First-principles data

the reaction Al(acac)(CH3)2* → Al(acac)(CH3)* + CH3* on Al/Co-terminated CoAl(110) (acac: acetylacetonate) was studied in optB88-vdW//rev-vdW-DF2 (remark: the same calculation in rev-vdW-DF2 missed its lab check; the program warned about an electronic state), where its E_a from the adsorbed reactant equals 0.19 eV and its E_TS relative to the gas-phase reactant equals -1.63 eV.
Within RPBE//rev-vdW-DF2, the reaction cyclo[CH(SiH2)CHCHCHCH]* → cyclo[CH(SiH)CHCHCHCH]* + H* on Si-terminated CoSi2(111) (remark: the top lies below the separated reactants or products) is found to have an E_a from the adsorbed reactant of -0.03 eV.
the reaction Ir(C2H4)(Cp)* → Ir(Cp)* + C2H4* on Al/Ir-terminated IrAl(110) was studied in optB88-vdW//rev-vdW-DF2 (remark: the same calculation in rev-vdW-DF2 missed its lab check), where its E_a from the adsorbed reactant equals 1.14 eV.
Within RPBE//rev-vdW-DF2, splitting of chemisorbed SiF₂N(CH₃)₂ into adsorbed SiFN(CH₃)₂ and a fluorine adatom on Si-terminated WSi₂(112) with the tetragonal structure is found to have an E_a from the adsorbed reactant of 0.63 eV.
Within optB88-vdW//rev-vdW-DF2, SiH₂Cl(a) → SiHCl(a) + H(a) on the Mo(321) facet (remark: the same calculation in rev-vdW-DF2 missed its lab check) is found to have an E_a from the adsorbed reactant of 0.12 eV.
Within rev-vdW-DF2, the reaction Ti(CH3CH(CH3)O)* → Ti* + CH3CH(CH3)O* on Al-terminated γ-TiAl(110) (remark: this method missed its lab check) is found to have an E_a from the adsorbed reactant of 1.06 eV.
Within RPBE//rev-vdW-DF2, the reaction Al(C2H5)Br* → Al(C2H5)* + Br* on Al/Sc-terminated Al3Sc(111) is found to have an E_a from the adsorbed reactant of 0.09 eV.
Within rev-vdW-DF2, bond scission in SiCl₄* yielding SiCl₃* + Cl* on TiSi₂(111) (Strukturbericht C54, Si-terminated, 8.8 preadsorbed Si* per nm²) (surface cell area 1.36 nm²) (remark: this method missed its lab check on clean surfaces' barriers; DFT didn't follow the whole path) is found to have an E_a from the adsorbed reactant of 0.63 eV, an activation barrier for the back reaction starting from separately adsorbed products of 1.25 eV and an E_TS relative to the gas-phase reactant of 0.24 eV.
CH₄* → CH₃* + H* on Ru(0001) at a CH₃ precoverage of 6.9 nm⁻² (surface cell area 1.02 nm²) was studied in rev-vdW-DF2 (remark: this method missed its lab check on clean surfaces' barriers), where its E_a from the adsorbed reactant equals 0.76 eV, its activation barrier for the back reaction starting from separately adsorbed products equals 0.54 eV, its E_TS relative to the gas-phase reactant equals 0.60 eV and its change in apparent activation energy relative to the clean surface, both measured from the gas phase equals 0.08 eV.
Within r2SCAN+rVV10//rev-vdW-DF2, the reaction Rh(CO)* → Rh* + CO* on Rh(111) precovered with 9.9 AlCl per nm² (1.01 nm² cell) (remark: the same calculation in rev-vdW-DF2 missed its lab check on clean surfaces' barriers; the surface itself rearranges; the layer rearranges into a higher form than its reference, and a lower one may exist; the slab's lower magnetic state isn't used) is found to have an E_a from the adsorbed reactant of 1.18 eV.
cyclo[CH(O)CHCHCHCHCH]* + * → cyclo[CCHCH(O)CHCHCH]* + H* over Ir(211) was studied in RPBE//rev-vdW-DF2, where its E_a from the adsorbed reactant equals 0.93 eV.
Within optB88-vdW//rev-vdW-DF2, the splitting of SiClOH* into OH* and SiCl* on the Mo₃Si(110) surface with silicon as the outermost layer (remark: the same calculation in rev-vdW-DF2 missed its lab check) is found to have an E_a from the adsorbed reactant of 0.46 eV.